Crystal  Symmetry  Method  Result
SrTiO  Pmma  DFT (r2SCAN)  calculated density 4.83 g/cm3; signed distance to the hull of all other phases (positive above) 78 meV atom⁻¹; crystal binding energy relative to isolated atoms 5.03 eV atom⁻¹; N(EF) 0.35 per eV per atom
LaAl2Si2  I4/mmm  DFT (r2SCAN)  ΔHf -0.41 eV atom⁻¹
CaCuP₄O₁₂  C2/c  DFT (r2SCAN)  average volume per atom 12.7 A^3/atom
Mg2MnGa2V3O2(PO4)4(OH)F  Pm  r²SCAN+U  stabilisation energy of spiral magnetic order with respect to the lowest-energy collinear order 0.0 meV per magnetic atom; magnitude of the spin-spiral wave vector q 0 ° per nm; spin-spiral turn angle between the closest neighbors that turn, measured from collinear alignment 0.00 deg